Calculated properties

When the isolated neutral Cl–Tl diatomic system (lowest electronic state found, spin-unrestricted) is calculated with scalar-relativistic r2SCAN, the net number of unpaired spins (2.2 Å apart) is 0.00. When *RhCl(CO)2 → *Rh(CO)2 + *Cl on Rh(111) predosed with chlorine to 6.0 atoms nm⁻² (1.01 nm² cell) is calculated with RPBE//rev-vdW-DF2 (remark: any barrier to entering the layer is left out; no saddle, and the path may rise further), the energy of the proposed path's top relative to the gas-phase reactant is 1.57 eV. We ran r2SCAN+rVV10 on SiCl4 adsorbed on 4H-SiC(0001) with monolayer H termination of the top Si atoms (coverage 1.02 per nm², intact) and found that its shortest nonbonded distance from adsorbate Cl to surface H is 3.15 Å and its largest change in Si-Cl bond length on adsorption is 0.001 Å. When the gas-phase ion-pair formation e⁻ + NO3 → NO2⁺ + O⁻ + e⁻ (parent molecule: the neutral radical of the nitrato ligand) is calculated with r2SCAN-D4//ωB97X-D3(BJ) (remark: not checked against measurements), the thermochemical threshold energy at 0 K is 10.63 eV. We ran LAK on r2SCAN geometries on an O atom (bonded to 2 In and 1 Zn; 3.18 Å from the defect) at an O vacancy (charge 0; the missing O was bonded to 1 In and 2 Zn; nearest metals Zn at 1.4 Å, In at 1.7 Å, Zn at 1.8 Å, In at 3.2 Å and Zn at 3.5 Å) in InGaZnO4 quenched into the amorphous state at 270 K ps⁻¹ (remark: such values missed their lab check; a learned potential made the glass; the structure isn't a minimum in HSE06) and found that its quadrupole coupling C_Q of ¹⁷O is 4.47 MHz. When an O atom (bonded to 1 In, 1 Ga and 2 Zn at 1.87 to 2.22 Å) in amorphous 2:2:1 indium-gallium-zinc oxide (defect-free, quenched sample 7) is calculated with LAK on r2SCAN geometries (remark: such values missed their lab check; a learned potential made the glass), the quadrupole coupling C_Q of ¹⁷O is 4.45 MHz. When the removal of one surface atom as H2O(g) on hydroxyl-terminated bixbyite In2O3(111) (3.4 bridging OH nm⁻²) with an additional 2.3 HF nm⁻² adsorbed (1.78 nm² cell) is calculated with RPBE//r2SCAN+rVV10 (remark: not checked against measurements; a rebuilt layer, which a real surface needn't reach; an upper bound), the removal energy (at the easiest site found, with any ligands taken from the surface) is 0.67 eV. When an O atom (neighbours Ga at 1.86 Å (which has 4 O), Ga at 1.88 Å (4 O), Zn at 1.95 Å (4 O); 2.39 Å from the defect) at an O vacancy (charge 0; the missing O was bonded to 2 In, 1 Ga and 1 Zn; nearest metals In at 1.8 Å, In at 1.9 Å, Ga at 2.2 Å, Zn at 2.5 Å and Ga at 3.6 Å) in amorphous 1:3:2 indium-gallium-zinc oxide is calculated with HSE06 ΔSCF on r2SCAN geometries (remark: not checked against measurements; a learned potential made the glass), the core-level O 1s binding-energy shift (relative to its element's mean in the defect-free film) is 0.34 eV.